1. reaction Rh(CH2CHCHCH2)Cp(g) + 18 H2O(g) → Rh(s) + 9 CO2(g) + 47/2 H2(g): rev-vdW-DF2 (remark: this method missed its lab check, putting depositions too far uphill) reaction energy (electronic) 6.95 eV, free energy of reaction, ΔG_r, at 200 °C and a partial pressure of 1 bar for each gas -3.85 eV, free energy of reaction, ΔG_r, at 300 °C and a partial pressure of 1 bar for each gas -5.25 eV, free energy of reaction, ΔG_r, at 400 °C and a partial pressure of 1 bar for each gas -6.72 eV
2. a-Si3N4 with 4.3 NH2/nm² and 4.3 NH/nm², reaction N-H* + HfCp(NMe2)3 → N-Hf(C5H5)(NMe2)2* + HNMe2 (HfCp(NMe2)3 = (cyclopentadienyl)tris(dimethylamido)hafnium) at a full inhibitor layer of 1,2,4-triazole (bound by triazole + NH2* → C2H2N3* + NH3; 3.4 per nm²), less one molecule per cell,, 1.16 nm² cell, gas at 10 Pa: transition-state theory on HSE06-D3(BJ)//r²SCAN+rVV10 (remark: not checked against measurements; a lower path may exist; an unconfirmed saddle; its edge-sharing tetrahedra may be unusually reactive; one patch of a glass that a learned potential made; the slab has a lower form; with estimated vibrations) log10 of the net rate per site in s⁻¹ at 150 °C, ignoring competing reactions -10.7, log10 of the net rate per site in s⁻¹ at 250 °C, ignoring competing reactions -9.7, log10 of the net rate per site in s⁻¹ at 350 °C, ignoring competing reactions -9.0
3. 4H-carborundum, Al-on-Si substitution, 4H polytype, hexagonal (h) Si site, charge -1, no free-carrier scattering, 1e20 defects/cm³: r²SCAN + T-matrix and Boltzmann transport (remark: this method missed its lab check on dopants that give free carriers) average phonon-defect scattering rate at 2 THz due to the mass difference only 0.00011 ns⁻¹, average phonon-defect scattering rate at 3 THz due to the mass difference only 0.00059 ns⁻¹, average phonon-defect scattering rate at 4 THz due to the mass difference only 0.0020 ns⁻¹, average phonon-defect scattering rate at 6 THz due to the mass difference only 0.013 ns⁻¹, average phonon-defect scattering rate at 8 THz due to the mass difference only 0.074 ns⁻¹, average phonon-defect scattering rate at 12 THz due to the mass difference only 0.41 ns⁻¹
4. HfO2 in space group Pca2₁ (No. 29), clamped to the polar phase's (111) plane at +3% biaxial strain, in its own lowest orientation: r²SCAN+rVV10 (remark: not checked against measurements) minimum pseudocubic lattice parameter 5.083 Å, intermediate pseudocubic lattice parameter 5.091 Å, largest pseudocubic lattice parameter 5.307 Å
5. lone Cu adatom on two epitaxial Rh monolayers strained to the in-plane lattice of the underlying Ru(0001): DFT (PBEsol) (remark: the added element's arrangement is assumed) d_TS(ad–Rh), shortest, lowest-barrier hop 2.39 Å, height above the topmost atom of the clean surface at the saddle point of the lowest-barrier hop 1.88 Å, Bader charge at the saddle point of the lowest-barrier hop 0.19 e, adatom spin moment magnitude (Hirshfeld) at the lowest-barrier hopping saddle point 0.00 μ_B
6. Cu(111) (clean surface), reaction [C5H9O2]* + Ru(tmm)(CO)3 → [C5H9O2]Ru(tmm)(CO)2* + CO (Ru(tmm)(CO)3 = tricarbonyl(trimethylenemethane)ruthenium) at a full inhibitor layer of pivalic acid (bound by tBuCOOH → C5H9O2* + ½ H2; 3.4 per nm²), 1.48 nm² cell, gas at 10 Pa: transition-state theory on r²SCAN+rVV10 (remark: not checked against measurements; a higher saddle may lie on the way; an unconfirmed saddle; with estimated vibrations) log₁₀ of the Arrhenius prefactor for the surface reaction starting from the adsorbed state, in s⁻¹, at 250 °C 13.0, log10 of the rate constant from the adsorbed state in s⁻¹ at 250 °C -12.7
7. H at the Rh(111)/Ti(0001) coincidence interface, one solute atom per 1.00 nm², matched at 16:13 surface cells, rotated by 13.9°, Ti strained by 1.6% and 1.6%: DFT (PBEsol) (remark: not checked against measurements; an idealized interface, with no sites tried inside the Ti) segregation energy at the most stable site, relative to an interstitial site in bulk Rh (negative = favorable segregation) -0.88 eV
8. elemental silicon in Fd-3m, ordered substitutional alloy with B occupying 1/8 of the Si sites, neutral Si7B cell of symmetry P-43m, in tension along [111], other stresses relaxed: RPBE true axial stress σ_t under 15% tensile strain 19.4 GPa, true axial stress σ_t under 17.5% tensile strain 20.6 GPa, true axial stress σ_t under 18.8% tensile strain 20.5 GPa, true axial stress σ_t under 19.4% tensile strain 20.0 GPa
9. polar orthorhombic (Pca2_1) ZrO2, Al on 3.12% of cation sites, Ga on 3.12% of cation sites, compensating O vacancies on 1.56% of O sites, stress-free, one quasi-random Zr30AlGaO63 cell, uniform polarization reversal with oxygen crossing the cation planes, through Pbcm: HSE06 on r²SCAN+rVV10 geometries (remark: not checked against measurements) polarisation switching barrier 154.0 meV per formula unit
10. gas-phase reaction AsCl2(NHtBu) → AsCl2 + NHtBu: ωB97M(2)//PBE0-D3(BJ) (remark: not checked against measurements) bond dissociation enthalpy at 298 K 284.1 kJ mol⁻¹
11. W(110) (clean surface), reaction [S]* + Mo(C6H6)2 → [S]Mo(C6H6)* + C6H6 at a full inhibitor layer of butanethiol (bound by BuSH → C4H9* + S* + ½ H2; 2.7 per nm²), 1.48 nm² cell: r²SCAN+rVV10 (remark: an unconfirmed saddle) QTAIM charge of the reacting S atom at the transition state -0.96 e, QTAIM charge of the reacting Mo atom at the transition state 1.21 e
12. gas-phase reaction BH2I → BHI + H: PBE0-D3(BJ) (remark: not checked against measurements) ΔH_298K of reaction 416.4 kJ mol⁻¹, reaction entropy at 298 K and 1 bar 120 J/(mol K)